{"formula": "low-density a-InGaZnO4 (ρ = 4.75 g/cm³)", "case": "In atom (neighbours O at 2.05, 2.09, 2.10 and 2.11 Å; nearest metal Ga at 2.96 Å; 2.01 Å from the defect) at an O vacancy (charge +1; the missing O was bonded to 3 In; nearest metals In at 1.8 Å, In at 2.0 Å, In at 2.2 Å, Zn at 3.2 Å and Zn at 3.4 Å)", "xc": "LAK on r2SCAN geometries", "remark": "a learned potential made the glass; this form is never the stable one in HSE06", "s-orbital spin population in the atom's PAW sphere [electrons]": 0.015, "p-projected spin density integrated over the atomic PAW sphere [electrons]": 0.024, "atomic d spin population ρd within the PAW radius [electrons]": 0.011}